formula	symmetry	case	theory	result
intermetallic Ca2Ir2Al3	C2/m, No. 12	-	r2SCAN+rVV10	electronic density of states near the Fermi level (within about 0.2 eV) 0.430 states/eV per atom
FeCo3Ni2	C2/m	-	PBEsol	electronic density of states near the Fermi level (within about 0.2 eV) 1.055 states/eV per atom; spin polarization near the Fermi level -68.86 %; polycrystalline shear modulus in the Voigt-Reuss-Hill approximation 97.14 GPa; Hill Young's modulus E_H 255.4 GPa; maximum local spin moment 2.576 μB; polycrystalline Poisson's ratio ν (Hill average) 0.315
intermetallic Rh4InSn6(0 0 1)	I-42m, No. 121	4.8 Å thin film	HISS	electronic density of states near the Fermi level (within about 0.2 eV) 0.397 states/eV per atom
intermetallic Au4Zn(0001)	R-3m, No. 166	11.4 Å thin film	r2SCAN+D4	electronic density of states near the Fermi level (within about 0.2 eV) 0.257 states/eV per atom